formula  case  theory  remark  magnitude of the ⁶⁷Zn quadrupole coupling constant C_Q, averaged over 10 sites where the metal is Zn [MHz]  minimum absolute nuclear quadrupole coupling constant C_Q of zinc-67 among 10 sites where that atom is zinc [MHz]  unsigned ⁶⁷Zn QCC (C_Q), max. over 10 Zn sites [MHz]  spread (1 s.d.) in the absolute value of the nuclear quadrupole coupling constant C_Q of ⁶⁷Zn among 10 sites where the atom is zinc [MHz]  magnitude of the ⁷¹Ga quadrupole coupling constant C_Q, averaged over 8 sites where the metal is Ga [MHz]  lowest gallium-71 quadrupolar coupling magnitude C_Q across 8 sites where the atom is gallium [MHz]
low-density non-crystalline InGaZnO4 (mass density 4.75 g/cm³)  metal atom (of those within 4 Å) whose 1s level changes most at an O vacancy (charge +2)  HSE06 on r2SCAN geometries  such values missed their lab check; a learned potential made the glass; some sites include a lasting rearrangement of the glass  49.5  15.3  58.3  12.5  34.7  11.9